Computed values

Experimentally, ZrO2 (tetragonal, P42/nmc) has a mean surface energy of 0.9 J/m² (powder, nanostructure, surface enthalpy, nanocrystalline, area from XRD crystallite size, oxide melt solution calorimetry). When the (100) surface plane of ZrO2 (space group P4_2/nmc) (9.0 Å film) is calculated with DFT (LDA) (remark: doubtful: it includes the strain energy of another functional's geometry), the surface energy is 1.76 J/m².
We ran DFT (LDA) on the (11-20) surface plane of CSi7 (space group R3m) (7.3 Å film) (remark: doubtful: it includes the strain energy of another functional's geometry) and found that its surface energy is 1.30 J/m².
When the (100) surface plane of AlGa2Sb3 (space group Imm2) (6.5 Å film) is calculated with PET-MAD-S 1.6 (machine-learned potential), the surface energy is 0.62 J/m².
When the (11-20) surface plane of Ga3InC3 (space group P-6m2) (8.6 Å film) is calculated with WC (remark: doubtful: it includes the strain energy of another functional's geometry), the surface energy is 1.49 J/m².
We ran r²SCAN+D3(BJ) on the (110) surface plane of Mo2Ta2HfC5 (space group C2/m) (11.9 Å film) (remark: doubtful: it includes the strain energy of another functional's geometry) and found that its surface energy is 3.44 J/m².
We ran DFT (LDA) on the (010) surface plane of AlBN2 (space group Cm) (6.7 Å film) (remark: doubtful: it includes the strain energy of another functional's geometry) and found that its surface energy is 2.36 J/m².
We ran DFT-PBE on the (100) surface of Be3Ni (space group I4/mmm) (7.8 Å film) (remark: doubtful: it includes the strain energy of another functional's geometry) and found that its surface energy is 2.33 J/m².
We ran RPBE on the (110) surface plane of ZrSSe (space group Imma) (10.7 Å film) (remark: doubtful: it includes the strain energy of another functional's geometry) and found that its surface energy is 0.34 J/m².